{"compound": "cesium manganese chloride (CsMnCl3)", "space_group": "R-3m", "method": "r2SCAN+rVV10", "magnetic moment [Bohr magnetons per atom]": 0.00}
{"compound": "Ba4K2S5", "space_group": "P-3m1", "method": "r2SCAN+rVV10", "magnetic moment [Bohr magnetons per atom]": 0.00}
{"compound": "Cs2TeF6", "space_group": "P31c", "method": "HSE06 hybrid DFT", "magnetic moment [Bohr magnetons per atom]": 0.00}
{"compound": "BaCrC2O6", "space_group": "I4/m", "method": "r2SCAN+U", "magnetic moment [Bohr magnetons per atom]": 0.00}
{"compound": "KCaCu2P2", "space_group": "P63/mmc", "method": "r2SCAN meta-GGA", "magnetic moment [Bohr magnetons per atom]": 0.00}
{"compound": "Ta5C3S4", "space_group": "P3m1", "method": "DFT (PBE)", "magnetic moment [Bohr magnetons per atom]": 0.00}
{"compound": "MnV2O6", "space_group": "I4/mmm", "method": "r2SCAN+U", "magnetic moment [Bohr magnetons per atom]": 0.00}
{"compound": "LiMnP", "space_group": "P42/mmc", "method": "r2SCAN+rVV10", "magnetic moment [Bohr magnetons per atom]": 0.00}